DFT results

| crystal | space group | case | functional | surface energy σ [J/m2] |
|---|---|---|---|---|
| Ag3F7Mn | Cm, #8 | (010) slab, film thickness 3.5 Å | PET-OMat-S (machine-learned potential) | 0.34 |